Calculated properties

Y6ScInN8 (R-3m), -2% biaxial strain in the (10-10) plane by DFT-PBEsol → relative change in the (10-10) interplanar spacing 1.165 %
GaAl7P8 (Pm) by PET-MAD-S 1.6 (machine-learned potential) → bulk modulus 81 GPa
Ru3Ni3P4 (Pmm2), +1.6% uniaxial strain along [001] by DFT-PBE → maximum distance from P to its first-shell neighbors 2.674 Å, avg. transverse strain εT -0.966 %
CdPbSe₂O₆ (Pm) by MACE-MPA-0 (machine-learned potential) (remark: without LO-TO splitting) → top zone-centre optical mode 754 1/cm
ReMoW₂Te₈ (Pmm2) by DFT (LDA) → theoretical bandgap energy 0.00 eV
ZrHf3O8 (P2/m), on the lattice of ZrTi3O8 by MACE-MPA-0 (machine-learned potential) (remark: without LO-TO splitting) → top zone-centre optical mode 841 1/cm
Pd₃Co (P6₃/mmc), at p = 4 GPa by DFT-r2SCAN (remark: doubtful: it includes the strain energy of another functional's geometry) → ΔH relative to P4/mmm -11.69 meV per atom
Sn₃Ge (P3m1) by PET-OMat-S (machine-learned potential) → heat of formation 0.04 eV atom⁻¹